Calculations on the reaction Ir(acac)3* → Ir(CH3C(O)CC(CH3)O)(acac)2* + H* on Ir(111) precovered with 1.2 acac per nm² (1.61 nm² cell, acac: acetylacetonate) with harmonic transition-state theory on optB88-vdW//rev-vdW-DF2 (remark: the same calculation in rev-vdW-DF2 missed its lab check on clean surfaces' barriers; may be too fast, as any rise to the separated fragments isn't counted) yield a log10 of the forward rate constant in s⁻¹ (200 °C) of 10.9, a log10 of the forward rate constant in s⁻¹ (300 °C) of 11.4 and a log10 of the forward rate constant in s⁻¹ (400 °C) of 11.7.

Calculations on cyclo[C(CH$_2$CH$_3$)(SiCl)CHCHCHCH](ad) → C2H5C5H4(ad) + SiCl(ad) on NiSi$_2$(111) (Si-terminated) with harmonic transition-state theory on RPBE//rev-vdW-DF2 (remark: no saddle, as the path falls straight to the products) yield a log10 of the forward rate constant in s⁻¹ (200 °C) of 11.3, a log10 of the forward rate constant in s⁻¹ (300 °C) of 11.8, a log10 of the forward rate constant in s⁻¹ (400 °C) of 12.1 and a log10 of the backward rate constant in s⁻¹ (300 °C, per site at unit coverages) of 9.5.

Calculations on the reaction CCCC* → 2 C2* on Si-terminated C54-TiSi2(111) with harmonic transition-state theory on rev-vdW-DF2 (remark: this method missed its lab check on barriers; the surface itself rearranges) yield a log10 of the forward rate constant in s⁻¹ (200 °C) of 1.1, a log10 of the forward rate constant in s⁻¹ (300 °C) of 3.2, a log10 of the forward rate constant in s⁻¹ (400 °C) of 4.8 and a log10 of the backward rate constant in s⁻¹ (300 °C, per site at unit coverages) of 3.5.

Calculations on BF$_3$* → BF$_2$* + F* on Rh(211) with harmonic transition-state theory on RPBE//rev-vdW-DF2 (remark: the reactant is unbound in this method, so this means little) yield a log10 of the forward rate constant in s⁻¹ (200 °C) of 1.9, a log10 of the forward rate constant in s⁻¹ (300 °C) of 3.5 and a log10 of the forward rate constant in s⁻¹ (400 °C) of 4.7.